DFT results

- dissociation of adsorbed Ta(HI)(NH)I to adsorbed Ta(NH)I and HI on N-terminated ε-TaN(10-11): RPBE//rev-vdW-DF2 (remark: this method puts whole depositions too far uphill) reaction energy (each species adsorbed separately) -0.40 eV
- SiO2 (amorphous, low density), reaction Si-O + HF → Si-F + H-O of one molecule with one Si-O bond, at one 1.61 Å bond picked as typical, with the attacked Si bonded to 4 O, and the leaving O to 2 Si at an angle of 146° to the bond: r2SCAN+rVV10 (remark: the glass is a bond-switching model; the attacked bond doesn't fully break) zero-point correction to the transition-state energy (relative to the free gas and the empty glass) 0.01 eV, zero-point correction to the reaction energy (from the free gas and the empty glass) 0.11 eV
- zinc-blende gallium arsenide, Ga-site Ge (Ge_Ga), charge +1: GGA-PBEsol distance from Ge to As (the 4 nearest As) 2.47 Å, stretching force constant between Ge and As (the 4 nearest As) 6.1 eV/Å²
- cubic diamond (carbon), substitutional Sc dopant (Sc_C), charge -1, no free-carrier scattering, 1e20 defects/cm³: HSE06 (partly with r2SCAN force constants) + T-matrix and Boltzmann transport (remark: the same calculation in r2SCAN missed its lab check on dopants that give free carriers; may not be converged in the phonon mesh; from a small supercell, whose images affect the defect strongly) lattice thermal conductivity at 300 K (free paths limited by boundaries to 20 nm) 61.2 W/(m K), lattice thermal conductivity at 300 K (free paths limited by boundaries to 100 nm) 158 W/(m K), lattice thermal conductivity at 300 K (free paths limited by boundaries to 1000 nm) 290 W/(m K)
- the reaction RhCl(PF3)2* + Si* → Rh(PF3)2* + SiCl* on Si-terminated MnP-type RhSi(011) (axes b < a < c): harmonic transition-state theory on r2SCAN+rVV10//rev-vdW-DF2 (remark: the same calculation in rev-vdW-DF2 missed its lab check on barriers; a lower minimum lies just before the saddle) log10 of the forward rate constant in s⁻¹ (200 °C, per site at unit coverages) 7.8, log10 of the forward rate constant in s⁻¹ (300 °C, per site at unit coverages) 8.7, log10 of the forward rate constant in s⁻¹ (400 °C, per site at unit coverages) 9.3
- amorphous In-Ga-Zn oxide (In:Ga:Zn = 3:2:1), O atom (bonded to 2 In and 2 Ga; 3.46 Å from the defect) at interstitial H (charge +1; as a hydroxyl; nearest metals In at 2.5 Å, In at 2.7 Å, In at 2.7 Å, In at 2.9 Å and Ga at 2.9 Å): r²SCAN (remark: not checked against measurements; a learned potential made the glass; without the cell's charged background, about 0.2 eV higher per unit of positive charge; with the core hole its sign may differ) initial-state O 1s binding-energy shift (relative to its element's mean in the defect-free film) 0.77 eV, initial-state O 1s binding-energy shift (relative to the same atom without the defect) 0.05 eV
- the reaction CH3C(C)C(CH)CH3* → CH3C(C)C(C)CH3* + H* on Ru(10-11): harmonic transition-state theory on rev-vdW-DF2 (remark: this method missed its lab check on barriers) log10 of the forward rate constant in s⁻¹ (200 °C) 9.8, log10 of the forward rate constant in s⁻¹ (300 °C) 10.4, log10 of the forward rate constant in s⁻¹ (400 °C) 10.9, log10 of the backward rate constant in s⁻¹ (300 °C, per site at unit coverages) 4.9
- Si vacancy (V_Si) near the interface of a coherent Si0.75Ge0.25 film on Si(001), 2.1 Å into the Si0.75Ge0.25 from interface 1, at a site bonded to 4 Si: HSE (remark: one site in one model) net spin moment (charge state +2) 0.00 μB, shortest distance across the vacancy, Si-Si (charge state +2) 3.59 Å
- monoclinic HfO2 (P21/c), Fe on Hf's site, charge +1, spin 5/2, about C1 symmetry, nucleus: Hf with 7 O at 2.04 to 2.25 Å, 3.13 Å from the atom with the most spin: PBEsol on HSE06 geometries (remark: hardly checked against measurements for such a metal; not a gapped ground state in this method; the isotropic part lacks core polarization) isotropic ¹⁷⁷Hf hyperfine coupling a 3.35 MHz, axial ¹⁷⁷Hf hyperfine coupling b (A∥ = a + 2b) 0.47 MHz
- electron-impact ion-pair formation from gas-phase AsOI giving AsI⁺ and O⁻: B2GP-PLYP-D3(BJ)//ωB97X-D3(BJ) (remark: not checked against measurements) thermochemical threshold energy at 0 K 11.99 eV
- the reaction Al(C2H5)F* → Al(C2H5)* + F* on Al/Ir-terminated IrAl(110): rev-vdW-DF2 (remark: this method missed its lab check) activation barrier from the adsorbed reactant 0.90 eV
- Au_ad on the S-terminated surface of free-standing monolayer MoSSe (Janus 2H): rev-vdW-DF2 (remark: not checked against measurements) formation energy when neutral (from fcc Au) 2.42 eV
- H-covered 4H-SiC(000-1) with bilayer steps, apart from the reacting sites, reaction SiH3* + H* → SiH2* + H2(g) (elimination from an adsorbed fragment; the group's H leaves with the other site's H) at two neighbouring atoms of a step's edge (Si-SiH3 and Si-H), 2.62 nm² cell: rev-vdW-DF2//r2SCAN+rVV10 (remark: not checked against measurements) reaction energy (to the separated products) 1.36 eV, reaction energy (to the adsorbed products, before desorption) 1.29 eV, desorption energy of the gaseous product 0.07 eV
- Mo(CH2CHCH2)Cp(CO)2 adsorbed on Mo(110) precovered with 4.6 NH per nm², 1.75 nm² cell: optB88-vdW//rev-vdW-DF2 (remark: the same calculation in rev-vdW-DF2 missed its lab check on clean surfaces) adsorption energy (negative if bound) -4.47 eV
- amorphous 2:2:1 indium-gallium-zinc oxide, Ga atom (bonded to 4 O; 3.07 Å from the defect) at interstitial H (charge -1; as H on metal; nearest metals In at 1.9 Å, In at 2.0 Å, Ga at 2.6 Å, Ga at 3.1 Å and In at 3.1 Å): r²SCAN (remark: not checked against measurements; a learned potential made the glass; usually not the lowest form at this charge; without the cell's charged background, about 0.2 eV higher per unit of positive charge; with the core hole its sign may differ) initial-state Ga 1s binding-energy shift (relative to its element's mean in the defect-free film) 0.14 eV, initial-state Ga 1s binding-energy shift (relative to the same atom without the defect) 0.01 eV
- Nb2AlC MAX phase (#194): GGA-PBEsol (remark: not checked against measurements) ballistic conductance per area (across the (0001) plane) 0.286 ×10¹⁵ S/m², ballistic conductance per area (across the (10-10) plane) 0.665 ×10¹⁵ S/m², ballistic conductance per area (across the (11-20) plane) 0.668 ×10¹⁵ S/m², ballistic conductance per area (across the (10-11) plane) 0.657 ×10¹⁵ S/m², ballistic conductance per area (mean over all planes) 0.567 ×10¹⁵ S/m²
- C at the coincidence interface of Cu(111) with C-terminated 3C-SiC(-1-1-1), one solute atom per 0.72 nm², matched at 13:9 surface cells, rotated by 13.9°, SiC strained by -1.4% and -1.4%: r²SCAN (remark: not checked against measurements; an idealized interface, with no sites tried inside the SiC; includes a transfer of charge that parted faces wouldn't have) free-surface segregation energy from an interstitial site in bulk Cu (negative if bound) (solute on the SiC fracture surface) -0.66 eV
- IGZO (#10), Ga–O defect pair (Ga_Zn–O_i), Ga and Zn ordered in rows, charge 0, spin 1/2, about C1 symmetry, nucleus: Ga with 5 O at 1.88 to 1.92 Å, part of the defect, 1.88 Å from the atom with the most spin: PBEsol on HSE06 geometries (remark: this charge is never the stable one) quadrupole coupling eQVzz/h of ⁶⁹Ga 23.1 MHz, net spin on the atom (in its Voronoi cell) -0.004 electrons
- an extra Cs atom in amorphous SiO2, charge +1, mean over cells: r²SCAN (remark: a learned potential made the glass) Bader charge of Cs (at the transition state of migration) 0.90 e, net spin moment (at the transition state of migration) 0 μB, distance from Cs to its nearest atom (at the transition state of migration) 2.73 Å, strain energy of the glass (at the transition state of migration) 0.97 eV
- complexation of aqueous [TaO(OH)3(H2O)2] by C3H7NO2 to form [TaO(C3H7NO2)(OH)3(H2O)] with loss of H2O, ligand, in any protonation state: L-alaninate: ωB97M-V/SMD//B3LYP-D4 with no outer waters (remark: not checked against measurements, and ωB97M-V/SMD's mean absolute error on binding constants is 8.1 log units) log10 of the equilibrium constant at 25 °C 3.9, standard Gibbs energy of reaction at 25 °C -22.3 kJ/mol
- an isolated pair of neutral Zn and Nb atoms, lowest electronic state found, head-on collision, by centre-of-mass energy: scalar-relativistic LDA (remark: not checked against measurements) distance of closest approach (at 1000 eV) 0.607 Å, distance of closest approach (at 3000 eV) 0.4294 Å
- dissociation of adsorbed SiF3I into SiF2I* and F* on Si-terminated NbSi2(10-12): optB88-vdW//rev-vdW-DF2 (remark: not checked against measurements) reaction energy (each species adsorbed separately) -0.66 eV
- aqueous reaction of the HF2⁻ ion with Si(OH)3-OB(OH)2 (a model cluster for borosilicate glass) that breaks the Si–O bond, 3 further explicit waters, etchant at 1 mol/L, associative path: ωB97M-V/C-PCM//B3LYP-D4 (remark: this method missed its lab check) Gibbs energy barrier at 25 °C (largest rise from the reactants or any minimum reached first) 34.6 kJ/mol, log10 of the Eyring rate per bond in s⁻¹ (25 °C, 1 mol/L of etchant) 6.7
- alpha-aluminum oxide, Al-site Sb (Sb_Al), charge +1, spin 1/2, about C3 symmetry, nucleus: O with 4 Al at 1.84 to 2.00 Å, 4.2 Å from the atom with the most spin, mean of 3 alike: r2SCAN on HSE06 geometries (remark: this charge is never the stable one; the sign means little, as η is near 1) quadrupole coupling eQVzz/h of ¹⁷O 2.01 MHz